Computed values

We ran DFT-HSE06 on H on Ge's site in GeSi3 (space group P-4m2) (an ordered alloy) (remark: may be too deep; this method missed its lab check) and found that its (0/1-) CTL above the VBM is 0.63 eV and its (0/1-) CTL below the CBM is 0.29 eV.

We ran HSE06 on r2SCAN+rVV10 geometries on an m-ZrO2 (001) slab in vacuum (P21/c, 4 cation layers) (O → 2 F substitution, 2 per 27 Å² on each side) (remark: not checked against measurements; the k-mesh can miss a band edge) and found that its mean electron affinity χ of the two faces, referenced to the bulk conduction band minimum is 4.96 eV.